Calculated properties

According to PET-OMat-S (machine-learned potential), Mn3Ge (P63/mmc) (+3.6% biaxial strain in the (10-10) plane) has a V/N of 12 Å³/atom.